Calculated properties

| Crystal | System | Theory | Mixing energy relative to isostructural AgBiCl4 and NaBiCl4 sheets [meV per atom] |
|---|---|---|---|
| NaAgBi2Cl8 | sheet | CHGNet 0.3.0+D3(BJ) (machine-learned potential) | -0.323 |